Simulation summary

formula & system & method & remark & isotropic ⁶⁹Ga hyperfine coupling a [MHz] & axial ⁶⁹Ga hyperfine coupling b (A∥ = a + 2b) [MHz] \\
\hline
wurtzite GaN & substitutional Li on the Ga site next to substitutional S on the N site, charge 0, spin 1/2, about Cs symmetry, nucleus: Ga with 4 N at 1.94 to 1.96 Å, 3.51 Å from the atom with the most spin, mean of 2 alike & r2SCAN on HSE06 geometries & the isotropic part lacks core polarization; in a test radical the isotropic part was over 25% off the all-electron value & -7.11 & 0.38 \\